AsLi2S4Tl(1 0 0) slab in I-42m, No. 121, d_slab = 16.5 Å
functional: DFT (LDA)
calculated minimum direct band gap: 1.453 eV

InNOZn in Pmc21, No. 26
functional: DFT-r2SCAN
lattice constant a: 3.453 angstrom
b-axis lattice constant: 5.810 angstrom
lattice parameter c: 5.452 angstrom